Calculations on the reaction Pt(acac)2(g) + 3 HCHO(g) → Pt(s) + 3 C2H4(g) + 7 CO(g) + 4 H2(g) (acac: acetylacetonate) with ωB97M-V with measured sublimation enthalpies (remark: this method missed its lab check) yield a heat of reaction at 298 K (ΔH) of 3.39 eV. With CCSD(T) with measured sublimation enthalpies, we obtain for the reaction Rh(CH2CHCHCH2)Cp(g) + 15/2 H2(g) → Rh(s) + CH2CHCHCH2(g) + 5 CH4(g) a heat of reaction at 298 K (ΔH) of -5.36 eV. With ωB97M-V with measured sublimation enthalpies, we obtain for the reaction MoO2(acac)2(g) + 6 SiH4(g) → Mo(s) + 10/3 CH3CCH(g) + 6 SiO(g) + 37/3 H2(g) (acac: acetylacetonate) (remark: this method missed its lab check) a heat of reaction at 298 K (ΔH) of 11.29 eV. Calculations on the reaction NiCp(NO)(g) + 5/2 N2H4(g) → Ni(s) + 5 HCN(g) + 5 H2(g) + NO(g) with ωB97M(2) with measured sublimation enthalpies (remark: the same calculation in ωB97M-V missed its lab check) yield a heat of reaction at 298 K (ΔH) of 4.41 eV. Calculations on the reaction of one gaseous W(C<sub>6</sub>H<sub>6</sub>)<sub>2</sub> with 3 gaseous N<sub>2</sub>H<sub>4</sub> to give solid tungsten plus one gaseous C<sub>6</sub>H<sub>6</sub>, 6 gaseous HCN and 6 gaseous H<sub>2</sub> with ωB97M-V with measured sublimation enthalpies (remark: this method missed its lab check) yield a heat of reaction at 298 K (ΔH) of 2.34 eV. With ωB97M(2) with measured sublimation enthalpies and rev-vdW-DF2's formation energy of the solid, we obtain for the reaction 1/2 [ScCl3]2(g) + 4 SiH4(g) → ScSi(s) + 3 SiH3Cl(g) + 7/2 H2(g) (remark: the same calculation in ωB97M-V missed its lab check) a heat of reaction at 298 K (ΔH) of 1.04 eV.